- nickel silicide (Ni$_{3}$Si) (#221), F bound to the Ni vacancy, F coordinated by 1 Si and 2 Ni: r2SCAN+rVV10 on rescaled r2SCAN geometries (remark: not checked against measurements) vacancy trapping energy of interstitial fluorine neglecting zero-point energy (positive when trapping is favorable) 2.33 eV, trapping energy of interstitial fluorine at the vacancy (positive if trapping is favourable, including r2SCAN zero-point energy) 2.35 eV
- intermetallic Ru$_{2}$Al$_{3}$ (#139), F bound to the Al vacancy, lowest in energy of the symmetry-distinct Al sites, F coordination: 4 Al + 1 Ru: RPBE on rescaled r2SCAN geometries (remark: not checked against measurements) vacancy trapping energy of interstitial fluorine neglecting zero-point energy (positive when trapping is favorable) 1.65 eV, trapping energy of interstitial fluorine at the vacancy (positive if trapping is favourable, including r2SCAN zero-point energy) 1.67 eV
- intermetallic PtAl$_{2}$ (#225), F bound to the Pt vacancy, F coordinated by 2 Al: PBEsol on rescaled r2SCAN geometries (remark: not checked against measurements; a lower, broken-up form of the interstitial isn't counted) vacancy trapping energy of interstitial fluorine neglecting zero-point energy (positive when trapping is favorable) 2.29 eV, trapping energy of interstitial fluorine at the vacancy (positive if trapping is favourable, including r2SCAN zero-point energy) 2.30 eV
- intermetallic NiAl (#221), F bound to the Al vacancy, F coordinated by 2 Al, one Ni displaced from its lattice site onto the Al sublattice: RPBE on rescaled r2SCAN geometries (remark: not checked against measurements; the lone vacancy reconstructs, with one Ni atom moved from its own site to a site of Al) vacancy trapping energy of interstitial fluorine neglecting zero-point energy (positive when trapping is favorable) 1.89 eV, trapping energy of interstitial fluorine at the vacancy (positive if trapping is favourable, including r2SCAN zero-point energy) 1.91 eV